Within r²SCAN, the (010) face of MgB$_{12}$C$_2$ in No. 74 (outermost layer a half layer of Mg, subsurface BC) is found to have a surface energy of 2.81 J/m². Within r2SCAN+U, the (100) face of Ta$_2$VO$_6$ in No. 136 (outermost layer 2 O, subsurface O) is found to have a surface energy of 1.38 J/m². The (100) face of AuNb$_4$P$_2$S$_{20}$ in No. 15 (outermost layer 3 S, subsurface S) was studied in r2SCAN+rVV10, where its surface energy equals 0.15 J/m². Within r2SCAN+rVV10, the (11$\bar{2}$0) face of ordered Hg$_{0.5}$Cd$_{0.5}$S in No. 160 (outermost layer HgCdS$_2$, subsurface HgCdS$_2$) is found to have a surface energy of 0.47 J/m². Within r²SCAN, the (0001) face of SrCa$_2$V$_2$O$_8$ in No. 148 (outermost layer Ca, subsurface 3 O) is found to have a surface energy of 0.79 J/m². Within r2SCAN+rVV10, the (20$\bar{1}$) face of InSiSe$_3$ in No. 12 (outermost layer Se, subsurface Se and In) is found to have a surface energy of 0.17 J/m². Within r²SCAN, the (21$\bar{3}$0) face of wurtzite ZnSe (outermost layer ZnSe, subsurface ZnSe) is found to have a surface energy of 0.39 J/m². Experiment gives ZnSe (F-43m) a surface energy of 0.6 J/m² ((110) face, fracture energy, fracture experiments). Within r²SCAN, the (01$\bar{1}$2) face of ZnPtF$_6$ in No. 148 (outermost layer a half layer of F, subsurface 2 F and ZnPt) is found to have a surface energy of 0.43 J/m². Within r2SCAN+rVV10, the (0001) face of GeSiTe$_3$ in No. 162 (outermost layer 3 Te, subsurface Si) is found to have a surface energy of 0.17 J/m². Within r2SCAN+rVV10, the (001) surface of PrAuSb2 in P4/nmm (ending in half a plane of Sb over Pr) is found to have a surface energy of 0.97 J/m². The (10$\bar{1}$0) face of Tb$_6$FeSb$_2$ in No. 189 (outermost layer Tb, subsurface Sb) was studied in r2SCAN+rVV10, where its surface energy equals 1.09 J/m². Within r²SCAN, the β-copper tetraborate (110) surface (BO termination above 3 O) is found to have a surface energy of 0.40 J/m². The (101) surface of NdScSb in I4/mmm (ending in half a plane of Sc over Nd) was studied in r2SCAN+rVV10, where its surface energy equals 1.34 J/m². The (110) face of YZr$_4$N$_4$ in No. 87 (outermost layer a half layer of Y, subsurface ZrN) was studied in r²SCAN, where its surface energy equals 1.91 J/m². The (11$\bar{2}$0) face of HgIn$_4$P$_4$S in No. 160 (outermost layer HgIn$_4$P$_4$S, subsurface HgIn$_4$P$_4$S) was studied in r2SCAN+rVV10, where its surface energy equals 0.74 J/m². The (110) surface of Sc2Mn3Ru in C2/m (ending in half a plane of Mn over Sc) was studied in r²SCAN, where its surface energy equals 1.87 J/m². Within r²SCAN, the (100) face of C15 Laves phase BaPd$_2$ (outermost layer a half layer of Ba, subsurface 2 Pd) is found to have a surface energy of 0.92 J/m². The (010) face of Ag$_3$(NO$_3$)$_2$(N$_3$) in No. 36 (outermost layer 2 O, subsurface Ag) was studied in r²SCAN, where its surface energy equals 0.18 J/m². The (101) face of Li$_3$RhH$_6$ in No. 62 (outermost layer H (out of LiH), subsurface Li, Li (out of LiH) and 2 H) was studied in r²SCAN, where its surface energy equals 0.40 J/m². Within r²SCAN, the (101) face of MgNi$_2$O$_4$ in No. 88 (outermost layer a half layer of Ni, subsurface Mg) is found to have a surface energy of 1.67 J/m². The (101) face of Bi$_2$Se$_3$ in No. 11 (outermost layer Bi$_2$Se$_3$, subsurface Bi$_2$Se$_3$) was studied in r2SCAN+rVV10, where its surface energy equals 0.40 J/m². The (110) surface of CoIr4 in I4/m (ending in half a plane of Co over Ir) was studied in r²SCAN, where its surface energy equals 3.06 J/m². Within r²SCAN, the (101) face of rutile SnO$_2$ (outermost layer O, subsurface Sn) is found to have a surface energy of 1.75 J/m². The (101) face of SrZnPF in No. 129 (outermost layer P, subsurface ZnF) was studied in r²SCAN, where its surface energy equals 0.75 J/m².